| Formula | Symmetry | System | Theory | Remark | Result |
|---|---|---|---|---|---|
| GaNi$_{2}$Y | - | (11-20)-oriented film, thickness t ≈ 12 Å (ordered-cell indices) | GGA-PBEsol | - | density of states N(E) averaged over approximately E$_{F}$ ± 0.2 eV 0.705 states/eV per atom |
| InCuAg$_{4}$ | P4/mmm | (110) surface, 6.3 Å slab | HISS | doubtful | density of states N(E) averaged over approximately E$_{F}$ ± 0.2 eV 0.381 states/eV per atom |
| Ta$_{2}$Ti$_{3}$C$_{4}$ | C2/m | (001) surface, 6.5 Å slab | HSE06 hybrid DFT | - | density of states N(E) averaged over approximately E$_{F}$ ± 0.2 eV 0.452 states/eV per atom |
| ZnPt$_{5}$Co$_{4}$ | P4/mmm | (110) surface, 3.8 Å slab | r2SCAN meta-GGA | - | density of states N(E) averaged over approximately E$_{F}$ ± 0.2 eV 0.785 states/eV per atom; spin polarization around the Fermi energy -62.65 %; largest local spin magnetic moment μ$_{spin}$ 2.279 μB |
| Ru3NiAl6 | Amm2 | - | r2SCAN meta-GGA | - | density of states N(E) averaged over approximately E$_{F}$ ± 0.2 eV 0.345 states/eV per atom |
| AgAu | P-3m1 | (10-10) surface, 9.9 Å slab | LDA (VWN) | - | density of states N(E) averaged over approximately E$_{F}$ ± 0.2 eV 0.294 states/eV per atom |
| Bi$_{3}$S$_{4}$ | R-3m | 2D sheet, layer count 1 | HSE06+D3(BJ) | - | density of states N(E) averaged over approximately E$_{F}$ ± 0.2 eV 0.278 states/eV per atom |
| W3Al8 | C2/m | (100) surface, 13.4 Å film | HSE03 | - | density of states N(E) averaged over approximately E$_{F}$ ± 0.2 eV 0.376 states/eV per atom |
| ZnCo$_{2}$Si | P4/mmm | (110) surface, 15.2 Å slab | r2SCAN meta-GGA | - | density of states N(E) averaged over approximately E$_{F}$ ± 0.2 eV 0.620 states/eV per atom |
| MoWTa$_{2}$C$_{4}$ | P3m1 | (11-20) surface, 4.4 Å slab | optB88-vdW | - | density of states N(E) averaged over approximately E$_{F}$ ± 0.2 eV 0.592 states/eV per atom |
| TiZrN$_{2}$ | C2/m | - | GGA-PBEsol | - | density of states N(E) averaged over approximately E$_{F}$ ± 0.2 eV 0.396 states/eV per atom |
| Al$_{6}$Cu | I4/mmm | (001) surface, 13.4 Å slab | GGA-PBEsol | doubtful: the k-mesh, or the interpolation on it, may be too coarse | density of states N(E) averaged over approximately E$_{F}$ ± 0.2 eV 0.482 states/eV per atom |
| CuAg$_{8}$ | - | (100)-oriented film, thickness ≈ 9 Å, indexed as {731} in the underlying cubic cell, Pd substituted for the outermost Ag | WC | - | density of states N(E) averaged over approximately E$_{F}$ ± 0.2 eV 0.331 states/eV per atom |
| Al$_{4}$AgYGe$_{2}$ | R-3m | (11-20) surface, 8.4 Å slab | GGA-PBEsol | - | density of states N(E) averaged over approximately E$_{F}$ ± 0.2 eV 0.437 states/eV per atom |
| LaCa$_{5}$N$_{4}$ | C2/m | (010) surface, 3.6 Å slab | HSE06 hybrid DFT | - | density of states N(E) averaged over approximately E$_{F}$ ± 0.2 eV 0.219 states/eV per atom |
| TiTe | P4/nmm | sheet, 4 layers | rVV10 | - | density of states N(E) averaged over approximately E$_{F}$ ± 0.2 eV 0.896 states/eV per atom |
| Pd4Ag3 | I4/mmm | (101) surface, 8.3 Å film | r²SCAN+D3(BJ)-ATM | - | density of states N(E) averaged over approximately E$_{F}$ ± 0.2 eV 0.789 states/eV per atom |
| Pt$_{5}$Rh | P4/mmm | - | HSE06 hybrid DFT | - | density of states N(E) averaged over approximately E$_{F}$ ± 0.2 eV 1.316 states/eV per atom |
| Ga$_{2}$Zr$_{2}$La | I4/mmm | (100) surface, 6.4 Å slab | r2SCAN meta-GGA | - | density of states N(E) averaged over approximately E$_{F}$ ± 0.2 eV 1.136 states/eV per atom |
| ZnAuLaCa | F-43m | (110) surface, 10.3 Å slab | r2SCAN meta-GGA | - | density of states N(E) averaged over approximately E$_{F}$ ± 0.2 eV 0.785 states/eV per atom |
| NbFeGe$_{2}$ | P4/nmm | - | v2-sregTM | - | density of states N(E) averaged over approximately E$_{F}$ ± 0.2 eV 0.475 states/eV per atom; spin polarization around the Fermi energy -34.54 %; largest local spin magnetic moment μ$_{spin}$ 2.565 μB |
| Sn$_{2}$Ni$_{4}$Ca | I4/mcm | (101) surface, 10.9 Å slab | GGA-PBEsol | - | density of states N(E) averaged over approximately E$_{F}$ ± 0.2 eV 0.697 states/eV per atom |
| NiCoZr$_{2}$ | P2$_{1}$/m | (010) surface, 8.0 Å slab | HSE06 hybrid DFT | - | density of states N(E) averaged over approximately E$_{F}$ ± 0.2 eV 0.566 states/eV per atom |
| orthorhombic platinum silicide | Pnma | (110) surface, 7.6 Å slab | GGA-PBEsol | - | density of states N(E) averaged over approximately E$_{F}$ ± 0.2 eV 0.368 states/eV per atom |